Calculations on cubic perovskite CsCaF3 (Pm-3m, no. 221) with DFT-PBEsol yield a mean electron mass of 0.44 electron masses.